| Crystal | System | Theory | Ground-state q_Bader(Mg) [e] | Bader charge on core-ionised Mg, counting the hole's positive charge [e] |
|---|---|---|---|---|
| pristine MgO (100) facet | surface Mg atom (bonded to 5 O, and to O of the adsorbate; 0.1 Å above the adsorbate-free surface's top heavy atom; one of 2 alike) beside intact adsorbed CO2, surface concentration Γ = 0.71 nm⁻² | r2SCAN on r2SCAN+rVV10 geometries | 1.69 | 2.29 |